| Compound | Case | Method | Remark | Squared thickness-mode coupling factor k_t² [%] |
|---|---|---|---|---|
| (Li, Zr)-codoped w-GaN with Li on 8.33% and Zr on 16.7% of cation sites | σ = 0, single SQS configuration, Ga36Zr8Li4N48 | r²SCAN+rVV10 | not checked against measurements | 9.6 |